| compound | symmetry | theory | remark | result |
|---|---|---|---|---|
| orthorhombic ytterbium copper oxide Yb2Cu2O5 | Pna2_1 | r2SCAN meta-GGA | - | energy above the convex hull 29 meV atom⁻¹; atomisation energy per atom 5.13 eV/atom; D_calc 8.11 g/cm³; formation enthalpy with spin-orbit coupling -2.266 eV/atom |
| monoclinic Cs2GeH4 | P2_1/m | r²SCAN+rVV10 | - | occupation n_1s per H atom 1.3; band center ε_1s − E_VBM of occupied H states -3.00 eV |
| LaIr4In2Ge4 | I-42m | r2SCAN meta-GGA | - | mean net atomic charge of La from Bader analysis 1.64 e; mean net atomic charge of Ir from Bader analysis -1.03 e; mean net atomic charge of In from Bader analysis 0.66 e; mean net atomic charge of Ge from Bader analysis 0.29 e |
| Pt2CuAl | I4/mmm | r2SCAN meta-GGA | metallic, and in good metals electrons carry most of the heat | electronic part of the thermal conductivity at 300 K derived from the electrical resistivity via the W–F law 180 W/m-K; B/G ratio 2.69; longitudinal speed of sound 4.73 km/s; transverse speed of sound 2.36 km/s; average acoustic velocity 2.64 km/s; Debye temperature 328 K; minimal lattice thermal conductivity (k_min) 0.91 W/m-K |
| monoclinic calcium neptunium oxide CaNpO4 | C2/m | r2SCAN meta-GGA | - | Nv at 300 K 2.3e+20 per cm³; separation of the two highest valence bands in the VBM spin channel 1.14 eV; energy offset to the valence-band maximum of the other spin channel 1.23 eV |
| rhombohedral intermetallic Ba6PdPtAu2 | R3 | r2SCAN meta-GGA | - | E_form -0.6 eV/atom |
| rhombohedral europium plutonium fluoride EuPuF6 | R-3m | r²SCAN+U | - | hyperbolic bandwidth 0.00 eV; interband ε2 averaged over 800–2500 nm 0.14 |
| YAc(AsO4)2 | I-4 | r²SCAN + spin-orbit coupling | - | spin splitting of the valence band 0.00 meV; spin splitting of the conduction band 0.00 meV |